Computed values

HSE06 hybrid DFT predicts that Cu on Ga's site in amorphous Ga2O3 (mean over sites) (remark: this method failed its lab check; a learned potential made the glass) has an effective correlation energy U (charge -1) of 2.63 eV.
HSE06 hybrid DFT gives an Ag interstitial defect (Ag(i)) in a-Zr2Al2O7 (averaged over sites) (remark: this method failed its lab check; a learned potential made the glass; only 2 of 6 sites gave a value) an effective correlation energy U (charge +2) of 0.15 eV.
HSE06 hybrid DFT predicts that C incorporated on the La site (CLa) in a-La2O3 (averaged over sites) (remark: this method failed its lab check; a learned potential made the glass) has an effective correlation energy U (charge 0) of -1.93 eV.
HSE06 hybrid DFT predicts that Mo incorporated on the In site (MoIn) in a-InGaZnO4 (averaged over sites) (remark: this method failed its lab check; a learned potential made the glass; only 1 of 6 sites gave a value) has an effective correlation energy U (charge 0) of 0.73 eV.
HSE06 hybrid DFT predicts that a Mg interstitial defect (Mg(i)) in a-La2Si2O7 (averaged over sites) (remark: this method failed its lab check; a learned potential made the glass; only 3 of 6 sites gave a value) has an effective correlation energy U (charge +1) of -0.13 eV.
HSE06 hybrid DFT gives Bi incorporated on the La site (BiLa) in a-LaAlO3 (averaged over sites) (remark: this method failed its lab check; a learned potential made the glass) an effective correlation energy U (charge 0) of 3.28 eV.
HSE06 hybrid DFT predicts that C incorporated on the O site (CO) in a-GeO2 (averaged over sites) (remark: this method failed its lab check; a learned potential made the glass; only 2 of 6 sites gave a value) has an effective correlation energy U (charge 0) of -0.93 eV.
HSE06 hybrid DFT predicts that Pd incorporated on the Ti site (PdTi) in a-TiO2 (averaged over sites) (remark: this method failed its lab check; a learned potential made the glass) has an effective correlation energy U (charge -2) of 1.28 eV and an effective correlation energy U (charge -3) of 0.53 eV.
HSE06 hybrid DFT gives Co incorporated on the Nb site (CoNb) in a-Nb2O5 (averaged over sites) (remark: this method failed its lab check; a learned potential made the glass; only 1 of 6 sites gave a value) an effective correlation energy U (charge -3) of 2.62 eV.
HSE06 hybrid DFT gives an Ag interstitial defect (Ag(i)) in a-HfSiO4 (averaged over sites) (remark: this method failed its lab check; a learned potential made the glass; only 3 of 6 sites gave a value) an effective correlation energy U (charge +1) of 4.19 eV.